Compound	System	Method	Remark	Result
amorphous Si3N4 with 4.3 NH2 and 4.3 NH per nm²	reaction N-H* + Ru(EtCp)(dmpd) → N-Ru(dmpd)* + EtCpH (Ru(EtCp)(dmpd) = (2,4-dimethylpentadienyl)(ethylcyclopentadienyl)ruthenium) at a full inhibitor layer of acetylacetone (enol) (bound by Hacac + NH2* → C5H7O2* + NH3; 3.4 per nm²), 1.16 nm² cell, gas at 10 Pa	transition-state theory on HSE06-D3(BJ)//r²SCAN+rVV10	not checked against measurements; from a constrained structure, not a true saddle; its edge-sharing tetrahedra may be unusually reactive; one patch of a glass that a learned potential made; the final products' energy is unknown; the slab has a lower form; with estimated vibrations	log₁₀ of the net reaction rate per surface site (s⁻¹) at 150 °C, side reactions ignored -112.6; log₁₀ of the net reaction rate per surface site (s⁻¹) at 250 °C, side reactions ignored -91.6; log₁₀ of the net reaction rate per surface site (s⁻¹) at 350 °C, side reactions ignored -77.3
amorphous SiO2 with 4.1 OH/nm²	reaction [C2H3O2]* + Ru(tmm)(CO)3 → [C2H3O2]Ru(tmm)(CO)2* + CO (Ru(tmm)(CO)3 = tricarbonyl(trimethylenemethane)ruthenium) at a full inhibitor layer of acetic acid (bound by AcOH + OH* → C2H3O2* + H2O; 3.4 per nm²), less one molecule per cell,, 1.45 nm² cell, gas at 10 Pa	transition-state theory on HSE06-D3(BJ)//r²SCAN+rVV10	not checked against measurements; an unconfirmed saddle; one patch of a glass that a learned potential made; the slab has a lower form; with estimated vibrations	log₁₀ of the net reaction rate per surface site (s⁻¹) at 150 °C, side reactions ignored -17.5; log₁₀ of the net reaction rate per surface site (s⁻¹) at 250 °C, side reactions ignored -14.4; log₁₀ of the net reaction rate per surface site (s⁻¹) at 350 °C, side reactions ignored -12.2
amorphous Al2O3 with 7.2 OH/nm²	reaction O-H* + Mo(PhEt)2 → O-Mo(PhEt)(PhEt·H)* (Mo(PhEt)2 = bis(ethylbenzene)molybdenum) at a full inhibitor layer of acetylacetone (enol) (bound by Hacac + OH* → C5H7O2* + H2O; 3.6 per nm²), less one molecule per cell,, 1.11 nm² cell, gas at 10 Pa	transition-state theory on rev-vdW-DF2//r²SCAN+rVV10	not checked against measurements; a lower path may exist; an unconfirmed saddle; crowded by its periodic images; one patch of a glass that a learned potential made; the product can fall back, so it assumes a further step that takes 1 s; the slab has a lower form; with estimated vibrations	log₁₀ of the net reaction rate per surface site (s⁻¹) at 150 °C, side reactions ignored -36.7; log₁₀ of the net reaction rate per surface site (s⁻¹) at 250 °C, side reactions ignored -32.8; log₁₀ of the net reaction rate per surface site (s⁻¹) at 350 °C, side reactions ignored -30.1
bare W(110) surface	reaction HfI4 → HfI3* + I* at a full inhibitor layer of butylphosphonic acid (bound by BuPO3H2 → PC4H10O3* + ½ H2; 5.4 per nm²), less one molecule per cell,, 1.48 nm² cell, gas at 10 Pa	transition-state theory on r²SCAN+rVV10	not checked against measurements; from a constrained structure, not a true saddle; the inhibitors move aside, over an unknown barrier; the product can fall back, so it assumes a further step that takes 1 s; the reference layer relaxed to a lower form; the top may be a constrained point on the way into the layer; with estimated vibrations	log₁₀ of the net reaction rate per surface site (s⁻¹) at 150 °C, side reactions ignored -20.1; log₁₀ of the net reaction rate per surface site (s⁻¹) at 250 °C, side reactions ignored -19.0; log₁₀ of the net reaction rate per surface site (s⁻¹) at 350 °C, side reactions ignored -18.2
amorphous HfO2 with 6.7 OH per nm²	reaction O-H* + HfCp(NMe2)3 → O-Hf(C5H5)(NMe2)2* + HNMe2 (HfCp(NMe2)3 = (cyclopentadienyl)tris(dimethylamido)hafnium) at a full inhibitor layer of 3-hexyne (bound by hexyne + H* → C6H11*; 2.5 per nm²), less one molecule per cell,, 1.19 nm² cell, gas at 10 Pa	transition-state theory on optB88-vdW//r²SCAN+rVV10	not checked against measurements; a spectator ligand has slipped on or left its metal; includes a rearrangement of the surface; one patch of a glass that a learned potential made; with estimated vibrations	log₁₀ of the net reaction rate per surface site (s⁻¹) at 150 °C, side reactions ignored 2.8; log₁₀ of the net reaction rate per surface site (s⁻¹) at 250 °C, side reactions ignored 2.0; log₁₀ of the net reaction rate per surface site (s⁻¹) at 350 °C, side reactions ignored 1.0
bare Ru(0001) surface	reaction MoO2Cl2 → MoO2Cl* + Cl* at a full inhibitor layer of pyridine (bound by pyridine → pyridine*; 2.5 per nm²), 1.57 nm² cell, gas at 10 Pa	transition-state theory on optB88-vdW//r²SCAN+rVV10	not checked against measurements; a lower path may exist; from a constrained structure, not a true saddle; the inhibitors move aside, over an unknown barrier; the top may be a constrained point on the way into the layer; with estimated vibrations	log₁₀ of the net reaction rate per surface site (s⁻¹) at 250 °C, side reactions ignored -0.3; log₁₀ of the net reaction rate per surface site (s⁻¹) at 400 °C, side reactions ignored 2.5; log₁₀ of the net reaction rate per surface site (s⁻¹) at 550 °C, side reactions ignored 2.3
clean TiN (100) facet	reaction [C5H7O2]* + MoCp2H2 → H* + [C5H7O2]MoH(C5H5)2* (MoCp2H2 = bis(cyclopentadienyl)dihydridomolybdenum) at a full inhibitor layer of acetylacetone (enol) (bound by Hacac → C5H7O2* + ½ H2; 3.4 per nm²), 1.78 nm² cell, gas at 10 Pa	transition-state theory on r²SCAN+rVV10	not checked against measurements; a structure isn't fully relaxed; from a constrained structure, not a true saddle; the final products' energy is unknown; with estimated vibrations	log₁₀ of the net reaction rate per surface site (s⁻¹) at 150 °C, side reactions ignored -66.8; log₁₀ of the net reaction rate per surface site (s⁻¹) at 250 °C, side reactions ignored -54.2; log₁₀ of the net reaction rate per surface site (s⁻¹) at 350 °C, side reactions ignored -45.6